Calculated properties

| formula | system | functional | remark | lowest eigenvalue of ε(0) | middle eigenvalue of ε_static | maximum principal static relative permittivity |
|---|---|---|---|---|---|---|
| In/W co-substituted anatase TiO₂ with 2 In and 1 W on the Ti sublattice per 16 f.u. | lowest-energy configuration found, relaxed to zero stress, space group C2, parent anatase axes with a ≤ b, single domain at 0 K and constant strain | DFT-PBEsol | the same calculation in r2SCAN+rVV10 missed its lab check; the cell is polar, so this may be a frozen ferroelectric's response | 24.1 | 54.4 | 58.0 |
| Y/Mo co-substituted anatase TiO₂ with 2 Y and 1 Mo on the Ti sublattice per 16 f.u. | lowest-energy configuration found, relaxed to zero stress, space group P1, parent anatase axes with a ≤ b, single domain at 0 K and constant strain | DFT (LDA) | the same calculation in r2SCAN+rVV10 missed its lab check; the cell is polar, so this may be a frozen ferroelectric's response | 24.4 | 49.3 | 51.3 |
| (Gd, F) co-doped anatase TiO₂ (1 Gd_Ti + 1 F_O in 16 f.u.) | lowest-energy configuration found, zero stress, SG Pm, ideal anatase axes a ≤ b, single-domain, 0 K, strain held fixed | DFT-PBEsol | the same calculation in r2SCAN+rVV10 missed its lab check; functionals give different space groups; the cell is polar, so this may be a frozen ferroelectric's response | 27.8 | 57.2 | 68.8 |
| NaCl-type SrO with 1 Be substituted for Sr per 16 formula units | zero-stress R3m structure, apc ≤ bpc ≤ cpc, single domain, fixed strain, T = 0 K | r²SCAN+rVV10 with PBEsol's Born charges and ε∞ | this method missed its lab check | 15.0 | 15.7 | 15.7 |
| (V, N) co-doped rutile TiO₂ with 1 V replacing Ti and 1 N replacing O in 16 formula units | T = 0 K, single domain, strain fixed at the zero-stress geometry, most favorable configuration found, SG Cm, ideal rutile cell axes, a ≤ b | DFT (LDA) | the same calculation in r2SCAN+rVV10 missed its lab check; the cell is polar, so this may be a frozen ferroelectric's response; undoped rutile TiO2 comes out much too soft | 137 | 165 | 253 |
| perovskite SrZrO3 with 1 Al for Zr and 1 Nb for Zr in 8 formula units | lowest arrangement found, stress-free, space group P-1, pseudocubic axes a ≤ b ≤ c, single domain at 0 K and fixed strain | DFT (LDA) | the same calculation in r2SCAN+rVV10 missed its lab check | 33.2 | 33.7 | 78.1 |
| NaTaO₃ crystallized in a perovskite lattice | single-domain P1̄ film, (110) orientation, biaxial strain of 0%, a ≤ b in pseudocubic notation, fixed cell at 0 K | r²SCAN+rVV10 with PBEsol's Born charges and ε∞ | this method missed its lab check; its force constants are noisier than usual; the soft mode is very sensitive to the pseudopotentials | 116 | 132 | 292 |
| SrZrO₃ perovskite (1 Ga replacing Zr, 1 H interstitial, 8-f.u. cell) | most favorable arrangement found, cell and ions relaxed, space group P1, pseudo-cubic axes with a ≤ b ≤ c, monodomain fixed-strain response at 0 K | DFT-PBEsol | the same calculation in r2SCAN+rVV10 missed its lab check; the cell is polar, so this may be a frozen ferroelectric's response | 29.8 | 32.1 | 42.3 |